First-principles data

optPBE-vdW predicts that the (10-10) surface plane of InSnBr<sub>3</sub> (R-3) (d<sub>slab</sub> = 8.9 Å) has an electron affinity of 3.3 eV. PBEsol gives the (110) surface plane of In<sub>2</sub>AlAs<sub>3</sub> (C222<sub>1</sub>) (d<sub>slab</sub> = 16.9 Å) an electron affinity of 3.9 eV. HSE06 gives the (11-20) surface of HgZn3S3Se (R3m) (5.9 Å film) an electron affinity of 3.7 eV. r²SCAN+D4 predicts that the (11-20) surface plane of In<sub>3</sub>GaPAs<sub>3</sub> (P3m1) (d<sub>slab</sub> = 6.3 Å) has an electron affinity of 4.2 eV. Experiment gives BeO (P63mc) an electron affinity of 1.5 eV. PBEsol predicts that the (0001) surface plane of BeO (P6<sub>3</sub>/m) (d<sub>slab</sub> = 8.3 Å) has an electron affinity of 1.6 eV. PBEsol gives the (010) surface plane of Sn<sub>2</sub>Se<sub>3</sub> (Pnma) (d<sub>slab</sub> = 8.0 Å) (remark: doubtful: the cells may differ in a second way, such as a distortion that only some of them made, so their differences needn't come from the stated change) an electron affinity of 4.2 eV. PBEsol+D3(BJ) gives the (100) surface plane of SrAu<sub>2</sub>SnS<sub>4</sub> (I222) (d<sub>slab</sub> = 16.2 Å) an electron affinity of 4.2 eV. HSE06 gives the (110) surface of Ge3C2 (Imm2) (8.1 Å film) an electron affinity of 4.4 eV. optPBE-vdW predicts that the (010) surface plane of CdZn<sub>4</sub>S<sub>3</sub>Te<sub>2</sub> (Imm2) (d<sub>slab</sub> = 8.1 Å) has an electron affinity of 4.1 eV. r²SCAN gives the (10-10) surface of Rb2NaIrBr6 (P-3m1) (12.7 Å film) an electron affinity of 3.0 eV. PBEsol+D3(BJ) predicts that the (010) surface plane of SrI<sub>2</sub> (Pbca) (d<sub>slab</sub> = 15.2 Å) has an electron affinity of 2.5 eV. r²SCAN predicts that the (11-20) surface plane of InBP<sub>2</sub> (P3m1) (d<sub>slab</sub> = 9.0 Å) has an electron affinity of 4.2 eV.